{"compound": "TlTiWO5F", "space_group": "Ima2, orthorhombic", "method": "DFT-r2SCAN", "volume [Å³/atom]": 15.1}
{"compound": "Mg4ZnGa2", "space_group": "R-3m", "method": "DFT-r2SCAN", "Zn 3d orbital occupancy per atom": 10, "centroid of the occupied Zn 3d PDOS (E_F = 0) [eV]": -7.71, "Ga 4s orbital occupancy per atom": 1.7, "centroid of the occupied Ga 4s PDOS (E_F = 0) [eV]": -6.45, "Ga 4p orbital occupancy per atom": 3.8, "centroid of the occupied Ga 4p PDOS (E_F = 0) [eV]": -2.35}
{"compound": "La8As4PS3", "space_group": "R-3m", "method": "r²SCAN+rVV10", "imaginary part of the dielectric constant due to interband transitions at 3 eV": 6.0, "imaginary part of the dielectric constant due to interband transitions at 5 eV": 7.3}
{"compound": "ScCuGe", "space_group": "Pnma, orthorhombic", "method": "DFT-r2SCAN", "real dielectric function ε_1(633 nm)": 4.4, "imaginary part of the relative permittivity at 633 nm": 23}
{"compound": "La4AsN2Te2", "space_group": "C2/m, monoclinic", "method": "r²SCAN+rVV10", "band-gap shift per unit pressure [meV/GPa]": -5.5, "theoretical V(dE_g/dV) [eV]": 0.29, "theoretical dE_g^dir/d ln V [eV]": -1.16, "volume scaling exponent of the magnetic moment": 0.40, "hydrostatic bulk modulus [GPa]": 53.2}
{"compound": "ordered NaIn0.5Ga0.5Br2", "space_group": "P2/m, monoclinic", "method": "r²SCAN+rVV10 shifted to the HSE06 gap", "direct optical absorption onset E_onset at 1 μm⁻¹ [eV]": 3.32, "theoretical offset of the absorption onset above the band gap [eV]": 0.31, "direct optical absorption onset E_onset at 10 μm⁻¹ [eV]": 3.78, "direct absorption coefficient at 589 nm [per μm]": 0.00, "ideal solar cell efficiency η (thickness L = 0.5 μm, direct absorption) [%]": 1.9}
{"compound": "NaMgCrF6", "space_group": "P-31c", "method": "r²SCAN+U", "Curie temperature [K]": 0.35, "magnetic ordering temperature in the mean-field approximation [K]": 0.43, "θ_CW [K]": 0.43, "energy span of the magnon dispersion [meV]": 0.10, "magnon stiffness [meV Å²]": 0.37, "exchange stiffness [pJ/m]": 0.00}
{"compound": "Na2Sn(OH)6", "space_group": "R-3", "method": "r²SCAN+rVV10", "volume [Å³/atom]": 9.2}